First-principles data

Ca3GeHf2 in P21/m, #11 by r2SCAN => formation energy per atom -0.29 eV per atom
Fe3O8V2 in Cmce, #64 by r2SCAN+U => formation energy per atom -2.03 eV per atom
BeCu2O4 in Fd-3m, #227 by r2SCAN => formation energy per atom -1.19 eV per atom
GeLa2MgO6 in R3, #146 by r2SCAN+U => formation energy per atom -3.16 eV per atom
GaSn5Sr in Cm, #8 by r2SCAN => formation energy per atom -0.23 eV per atom
Na3Cu3O4 in C2/m by r2SCAN+U => formation energy per atom -1.14 eV per atom
CoPdS2 in C2, #5 by r2SCAN => formation energy per atom -0.43 eV per atom
BeScON in Pca21 by r2SCANh => formation energy per atom -2.50 eV per atom
O6RuZr2 in P1, #1 by r2SCAN => formation energy per atom -2.81 eV per atom
Pt2IrO6 in Pnnm by r2SCAN => formation energy per atom -0.71 eV per atom
Co4PdZn5 in P21 by PBEsol => formation energy per atom -0.13 eV per atom
YV6W in P21/m by r2SCAN => formation energy per atom 0.03 eV per atom
Bi2S5Si in P21/c, #14 by r2SCAN+rVV10 => formation energy per atom -0.51 eV per atom
Bi2SeSi2 in P3, #143 by r2SCAN+rVV10 => formation energy per atom -0.09 eV per atom
Sb2Se11W4 in P3, #143 by optB86b-vdW => formation energy per atom -0.40 eV per atom
Pt2In2Te5 in P-3 by r2SCAN+rVV10 => formation energy per atom -0.41 eV per atom
Ge3MoN4 in P-1, #2 by r2SCAN => formation energy per atom -0.24 eV per atom
Hf4NZr3 in P1, #1 by r2SCAN => formation energy per atom -0.52 eV per atom
Mg3TiO5 in Cmcm by r2SCAN => formation energy per atom -3.10 eV per atom
Zr3PtB3 in Cmcm by r2SCAN => formation energy per atom -0.95 eV per atom
SrCaSc2O5 in Cmcm by r2SCAN => formation energy per atom -3.52 eV per atom
ZrSi2S6 in P2/m by r2SCAN+rVV10 => formation energy per atom -1.08 eV per atom
CoMg2Se3 in P4/nmm, #129 by r2SCAN+rVV10 => formation energy per atom -1.01 eV per atom
BiScTe3 in P21/m, #11 by r2SCAN+rVV10 => formation energy per atom -0.84 eV per atom
MgMnNi4O7 in C2/m, #12 by HSE06 => formation energy per atom -1.70 eV per atom
Co3Ni4 in I4/mmm, #139 by r2SCAN => formation energy per atom -0.01 eV per atom
AuScGeO5 in Cm by r2SCAN => formation energy per atom -1.86 eV per atom
CaF5Y in P21/c, #14 by r2SCAN+U => formation energy per atom -4.38 eV per atom
O5Sb2Sn2 in P2/m, #10 by r2SCAN+rVV10 => formation energy per atom -1.52 eV per atom
N4NbScZn2 in Pm, #6 by r2SCAN => formation energy per atom -0.96 eV per atom
AgCsI2 in Cmcm, #63 by r2SCAN => formation energy per atom -1.05 eV per atom
CoNi3O4 in I4/mmm, #139 by HSE06 => formation energy per atom -1.47 eV per atom